- Hf$_{2}$RuPt [Fm$\bar{3}$m, no. 225]: DFT (r2SCAN) density 15.44 g/cm³, energy above competing phases 206 meV/atom, cohesive energy 7.01 eV/atom, states at Fermi level 0.78 per eV per atom
- BiTaO$_{3}$Te [P2$_{1}$/m, no. 11]: DFT (r2SCAN) density 7.59 g/cm³, cohesive energy 5.45 eV/atom
- MoNiSi [P$\bar{6}$2m, no. 189]: DFT (r2SCAN) net moment 0.00 μB per atom
- ordered Cs$_{0.5}$Rb$_{0.5}$Cl [Fm$\bar{3}$m, no. 225]: r2SCAN+rVV10 density 3.77 g/cm³, energy above competing phases 13 meV/atom, cohesive energy 3.36 eV/atom